DFT results

| Compound | Space group | System | Functional | Remark | Result |
|---|---|---|---|---|---|
| added Mo atom in a-ZrO₂ | - | q = +2, midgap Fermi level, mean over the most stable site in each supercell | PBEsol on r2SCAN geometries | not checked against measurements; a learned potential made the glass; charge or spin leaves the guest in some cells | heat of solution relative to bulk Mo 1.01 eV; dissolution energy with respect to a free Mo atom -6.11 eV |
| hexagonal Ti₂AlN | P6₃/mmc | C bound to the Ti vacancy, 3 Al and 3 Ti around C, counting Ti vacancy formation relative to pure Ti, C supplied by CH₄ with loss of H₂ | RPBE on rescaled r2SCAN geometries | not checked against measurements; a site further from the vacancy may bind it more | dissolution energy neglecting zero-point vibrations 5.81 eV; ΔE_sol (with r2SCAN ZPE correction) 5.26 eV |
| Sn_i in Si-rich a-SiN:H with 13 at.% H | - | q = +2, midgap Fermi level, mean over the most stable site in each supercell | r2SCAN+rVV10 on r2SCAN geometries | not checked against measurements; the glass is a bond-switching model | heat of solution relative to bulk Sn 2.93 eV; dissolution energy with respect to a free Sn atom -0.45 eV |
| amorphous-phase Y₂Si₂O₇ | - | one triplet O2 molecule, most stable location in one simulation box, center-to-nearest-atom distance in undisturbed glass: 2.4 Å, shortest contact: O···Y 2.65 Å | r2SCAN on r2SCAN+rVV10 geometries | not checked against measurements; a learned potential made the glass; the search can miss sites where the gas takes an electron or reacts | ΔE_sol (free gas → dissolved state, negative if exothermic) 0.28 eV |
| hexagonal TaN (tantalum nitride) | P6̄2m | Ru incorporated on the N sublattice, Δμi ≤ 0 and vacancy E_f ≥ 0 as the only bounds on the rich limits, no limits from other compounds | RPBE on r2SCAN geometries | not checked against measurements; may not be converged with the cell's size | solution energy of Ru under Ta-rich conditions, relative to bulk Ru 4.96 eV; solution energy of Ru under N-rich conditions, relative to bulk Ru 6.92 eV |
| an extra Re atom in amorphous Ti37Al27C36 | - | relaxed from the largest voids, mean over sites | PBEsol on r2SCAN geometries | not checked against measurements; a learned potential made the glass; an estimate, as the glass settled further at some sites | heat of solution relative to bulk Re 0.06 eV |
| Hf | P63/mmc | K on Hf's site | RPBE on r2SCAN geometries | not checked against measurements | dissolution energy of K, referenced to bulk K 3.85 eV |
| NiSi2 | Fm-3m | Sn on Ni's site | PBEsol on r2SCAN geometries | not checked against measurements | defect formation energy of dissolved Sn, chemical potentials fixed by bulk Sn and bulk Ni 5.32 eV |
| trigonal W₂C (ditungsten carbide) | P3̄1m | Mg interstitial | PBEsol on r2SCAN geometries | not checked against measurements | dissolution energy of Mg, referenced to bulk Mg 5.68 eV |
| Ni2Si | Pnma | Ge on Ni's site, the lowest of the inequivalent sites, rich limits set by the pure elements or spontaneous vacancies, ignoring other compounds | optB86b-vdW on r2SCAN geometries | not checked against measurements | solution energy of Ge under Ni-rich conditions, relative to bulk Ge 2.50 eV; solution energy of Ge under Si-rich conditions, relative to bulk Ge 1.69 eV |
| Ir | Fm-3m | Ca on Ir's site | PBEsol on r2SCAN geometries | not checked against measurements | dissolution energy of Ca, referenced to bulk Ca 0.69 eV |
| additional Be atom in porous low-k organosilicate (SiCOH) containing two CH3 groups for every three Si | - | q = +2, midgap Fermi level, mean over the most stable site in each supercell | PBEsol on r2SCAN geometries | not checked against measurements; the glass is a bond-switching model | heat of solution relative to bulk Be 1.81 eV; dissolution energy with respect to a free Be atom -2.17 eV |
| cubic Mo (molybdenum) | Im3̄m | Sb at a substitutional site | optB86b-vdW on r2SCAN geometries | not checked against measurements | dissolution energy of Sb, referenced to bulk Sb 0.69 eV |
| tetragonal WSi₂ (tungsten disilicide) | I4/mmm | vanadium incorporated on the Si sublattice, Δμi ≤ 0 and vacancy E_f ≥ 0 as the only bounds on the rich limits, no limits from other compounds | PBEsol on r2SCAN geometries | not checked against measurements; may not be converged with the cell's size | solution energy of V under W-rich conditions, relative to bulk V 1.42 eV; solution energy of V under Si-rich conditions, relative to bulk V 2.09 eV |
| added Ta atom in a-Mo₂C | - | geometry-optimized from the largest cavities, site average | r2SCAN | not checked against measurements; a learned potential made the glass | heat of solution relative to bulk Ta 0.81 eV |
| hexagonal TiB₂ (titanium diboride) | P6/mmm | Re interstitial | optB86b-vdW on r2SCAN geometries | not checked against measurements; may not be converged with the cell's size; it pushes an atom of B off its site | dissolution energy of Re, referenced to bulk Re 12.72 eV |